At the ωB97X-D3(BJ) level, gaseous SeMe(NEt2) (name: (diethylamido)(methyl)selenium) shows a Se–C interatomic distance (central atom to ligand) of 1.942 Å, a Se–N distance of 1.839 Å and a C-Se-N bond angle of 102 deg.